{"formula": "amorphous InGaZnO4 of low density (5.53 g/cm³)", "case": "H atom (neighbours In at 1.86 Å (which has 4 O), In at 2.34 Å (5 O); nearest O at 2.83 and 2.90 Å) at interstitial H (charge -1; as H on metal; nearest metals In at 1.9 Å, In at 2.3 Å, Ga at 3.2 Å, In at 3.2 Å and In at 3.3 Å)", "xc": "LAK on r2SCAN geometries", "remark": "such values missed their lab check, which had only other elements; a learned potential made the glass; usually not the lowest form at this charge", "quadrupole coupling C_Q of ²H [MHz]": 0.050, "field-gradient asymmetry η": 0.13}
{"formula": "HF-mediated Si–O bond hydrolysis in Si(OH)F2–OSiH3 (SiO2 cluster model) in water", "case": "extra explicit waters: 3, etchant: 1 M, mechanism: associative", "xc": "ωB97M-V/SMD//B3LYP-D4", "remark": "this method missed its lab check", "Gibbs energy barrier at 25 °C (largest rise from the reactants or any minimum reached first) [kJ/mol]": 51.8, "log10 of the Eyring rate per bond in s⁻¹ (25 °C, 1 mol/L of etchant)": 3.7, "log10 of the second-order Eyring rate constant per bond in L mol⁻¹ s⁻¹ (25 °C, dilute limit)": 3.7}
{"formula": "the gas-phase dissociative ionization e⁻ + GeH2(NMe3) → GeH(NMe3)⁺ + H + 2 e⁻", "xc": "r2SCAN-D4//ωB97X-D3(BJ)", "remark": "not checked against measurements", "thermochemical threshold energy at 0 K [eV]": 9.07}
{"formula": "surface reaction CoH* → Co* + H* on the Al/Co-terminated CoAl(110) surface", "xc": "harmonic transition-state theory on rev-vdW-DF2", "remark": "this method missed its lab check on barriers; the program warned about an electronic state", "log10 of the backward rate constant in s⁻¹ (300 °C, per site at unit coverages)": 9.5}
{"formula": "gas-phase dissociation Ru(allyl)Br(CO)⁻ → Ru(allyl)(CO)⁻ + Br", "xc": "ωB97M-V//ωB97X-D3(BJ)", "remark": "not checked against measurements; a ground state's spin is unsure", "dissociation energy at 0 K [eV]": 4.29}
{"formula": "hafnium zirconium oxide HfZrO4", "sg": "Pc", "case": "complex of a F-on-O substitution and a F-on-O substitution, polar orthorhombic phase, Hf and Zr in alternate (001) planes, charge -2, on the O site with 2 Zr at 2.04 to 2.16 Å and 1 Hf at 2.13 Å and the O site with 2 Zr at 2.03 to 2.16 Å and 1 Hf at 2.13 Å, atom: Zr with 6 O at 2.20 to 2.88 Å and 2 F at 2.20 to 2.31 Å, 2.2 Å from the defect", "xc": "HSE06 ΔSCF on r2SCAN geometries", "remark": "such values missed their lab check, which had only other elements", "core-level Zr 3d binding-energy shift (relative to the perfect crystal) [eV]": -2.96}
{"formula": "a-InZnO (In:Zn = 1:1)", "case": "Zn atom (bonded to 4 O; 2.67 Å from the defect) at interstitial H (charge -1; as a hydroxyl; nearest metals In at 2.6 Å, In at 2.6 Å, Zn at 2.7 Å, In at 2.7 Å and In at 2.9 Å)", "xc": "HSE06 on r2SCAN geometries", "remark": "such values missed their lab check; a learned potential made the glass; it may ionize in a larger cell; metals trap two of the electrons, and in HSE06 such forms are almost never as stable as charge +1", "quadrupole coupling C_Q of ⁶⁷Zn [MHz]": 23.9}
{"formula": "amorphous In-Ga-Zn oxide (In:Ga:Zn = 1:3:2)", "case": "O atom (bonded to 1 In, 1 Ga and 1 Zn at 1.82 to 2.16 Å), defect-free, quenched sample 3", "xc": "LAK on r2SCAN geometries", "remark": "such values missed their lab check; a learned potential made the glass", "quadrupole coupling C_Q of ¹⁷O [MHz]": 4.54}
{"formula": "solid Bi(iPr)3", "case": "molecular crystal, space group Pc, 2 formula units per primitive cell", "xc": "PBE0-D4//rev-vdW-DF2", "remark": "the same calculation in rev-vdW-DF2 missed its lab check on differences between like compounds", "static sublimation energy (no vibrations) [kJ/mol]": 74.6, "sublimation enthalpy at 298 K (estimated as the static energy minus 2RT) [kJ/mol]": 69.6, "D4 dispersion part of the static sublimation energy [kJ/mol]": 87.9}
{"formula": "NCH2CHN(a) → CH2CHN(a) + N(a) on NiAl(110)-Al/Ni", "xc": "r2SCAN+rVV10//rev-vdW-DF2", "remark": "the same calculation in rev-vdW-DF2 missed its lab check", "activation barrier from the adsorbed reactant [eV]": 1.47}
{"formula": "gas-phase dissociation YCl2(NHMe)⁺ → YCl(NHMe) + Cl⁺", "xc": "ωB97M-V//ωB97X-D3(BJ)", "remark": "not checked against measurements", "dissociation energy at 0 K [eV]": 10.12}
{"formula": "second transition state in the aqueous cleavage of the Si-C bond of SiF3-CH3 (a cluster model of a low-k organosilicate) by acid hydrolysis with H3O⁺", "case": "6 further explicit waters, etchant at 1 mol/L, associative path; at this point: Si-C breaks and H transfer", "xc": "ωB97M-V/SMD//B3LYP-D4", "Si-C Wiberg bond order (bond to the leaving group)": 0.43, "intrinsic atomic orbital charge on the central Si [e]": 1.99, "intrinsic atomic orbital charge on the leaving C [e]": -0.87}